DFT results

r²SCAN predicts that monoclinic Eu(HF)(BF4)2F (P2_1/m, #11) has an E_form of -3.14 eV per atom. r²SCAN+U predicts that orthorhombic NaNiPdO4 (Imma, #74) has an E_form of -1.05 eV per atom. r²SCAN predicts that Y3MgRhPt2Zn2 (Amm2) has an E_form of -0.93 eV per atom. r²SCAN predicts that orthorhombic V2Ni3Ru3 (Pmmm, #47) has an E_form of -0.18 eV per atom. r²SCAN+U gives tetragonal LiMnInF6 (P4_2nm, #102) an E_form of -2.95 eV per atom. r²SCAN gives monoclinic Sc4SiPSe2 (P2/m, #10) an E_form of -1.60 eV per atom. r²SCAN+rVV10 predicts that monoclinic SrYCuTe3 (P2_1/m, #11) has an E_form of -1.40 eV per atom. r²SCAN+rVV10 gives monoclinic InGa2Sb3 (Cc, #9) an E_form of -0.20 eV per atom.